Calculated properties

Within r2SCAN+rVV10, the band of the bend of OH bonded to Si (one mode per cell) at the reacting site before the step O-H* + HfCl4 → O-HfCl3* + HCl on dried amorphous SiO2, with strained, exposed Si and 1.4 free OH per nm² (1.5 nm² cell) (remark: one small patch, and a learned potential made the glass) is found to have a participation of the named motion in the band of 70 %.